{"compound": "TlO3Cl", "space_group": "R3m", "method": "HSE06", "calculated band gap [eV]": 5.7}
{"compound": "NaK₃C₄N₄", "space_group": "Fmm2, no. 42", "method": "PET-OMAD-S (machine-learned potential)", "volume [Å³/atom]": 20}
{"compound": "Mg5STe4", "space_group": "I-4m2", "method": "r2SCAN+D3(BJ)", "calculated band gap [eV]": 2.9}
{"compound": "Sc₂GeSe", "space_group": "R-3m, no. 166", "method": "GGA-PBEsol", "remark": "without LO-TO splitting", "highest zone-center phonon [cm-1]": 259}
{"compound": "InTiSeS", "space_group": "R3m, no. 160", "method": "r2SCAN+SOC", "density of states within about 0.2 eV of the Fermi level [states/eV per atom]": 0.534, "mean Fermi velocity [10⁵ m/s]": 4.197}
{"compound": "B20-type manganese monogermanide", "system": "under 10 GPa", "method": "r²SCAN", "magnetic moment [μB/atom]": 1.1, "measured": "MnGe (B20, P213) at ambient pressure: saturation moment per atom = 0.95 μB (in a saturating field, 5 K, approximate; field-induced technical saturation above about 13 T, helimagnet, magnetization curves)"}
{"compound": "Zn₂InN (zinc indium nitride)", "space_group": "P6₃/mmc, no. 194", "system": "lattice parameters set to Mg₂InN values", "method": "r²SCAN", "density of states within about 0.2 eV of the Fermi level [states/eV per atom]": 0.320}
{"compound": "SiGe₄C", "space_group": "P3m1, no. 156", "system": "under 4.5 GPa", "method": "GGA-PBEsol", "remark": "without LO-TO splitting", "highest zone-center phonon [cm-1]": 657}
{"compound": "Hf2Zr4TiVN4", "space_group": "Imm2", "method": "MACE-MPA-0 (machine-learned potential)", "formation energy [eV/atom]": -1.2}
{"compound": "Ga5AlP2As4", "space_group": "R3", "method": "GGA-PBEsol", "transverse speed of sound in a polycrystal [km/s]": 3.085, "elastic Debye temperature [K]": 365.1}
{"compound": "TaHf₂Mo₃Al₂ intermetallic", "space_group": "C2, no. 5", "system": "lattice parameters set to TaNb₂Mo₃Al₂ values", "method": "HSE06", "calculated band gap [eV]": 0.0}
{"compound": "MgPt₂Sn intermetallic", "space_group": "I4/mmm, no. 139", "method": "LDA", "volume [Å³/atom]": 16}